Calculated properties

| crystal | space group | method | remark | energy of mixing from Cs3ClBr2 and Rb3ClBr2 in the Immm structure [meV/atom] |
|---|---|---|---|---|
| Cs3Rb3Cl2Br4 | C2 | DFT-LDA | doubtful: it includes the strain energy of another functional's geometry | 4.121 |